DFT results

| Formula | Space group | Case | Functional | Remark | Substitution energy E_sub [eV] |
|---|---|---|---|---|---|
| selenium dioxide | Pmc2_1 | phosphorus substituting for selenium (P_Se) (site 2 of 2), site fraction 1/8 | MACE-MPA-0+D3(BJ) (machine-learned potential) | - | -1.96 |
| La3Ga4Cl | I4/mcm | indium substituting for gallium (In_Ga), site fraction 1/16 | r²SCAN | - | 0.29 |
| cadmium indate | I4_1/amd | tantalum substituting for cadmium (Ta_Cd), site fraction 1/4 | SG4 | - | -0.86 |
| PNO | I212121 | As substituting for P, 1 in 12 | MACE-MPA-0+D3(BJ) (machine-learned potential) | doubtful: the cell isn't fully relaxed | 3.22 |
| molybdenum diarsenide | C2/m | aluminum substituting for molybdenum (Al_Mo), site fraction 1/12 | OFR2 | doubtful: it includes the strain energy of another functional's geometry | 1.38 |
| zinc-blende mercury selenide | F-43m | sulfur substituting for selenium (S_Se), site fraction 1/27 | PET-OMAD-S (machine-learned potential) | - | 0.05 |
| corundum-type indium oxide | R-3c | palladium substituting for indium (Pd_In), site fraction 1/12 | PBEsol | - | 3.93 |
| TiAl3-type Pd3In | I4/mmm | Co substituting for Pd (site 1 of 2), 1 in 24 | r2SCAN+rVV10 | doubtful: the cell isn't fully relaxed | 0.75 |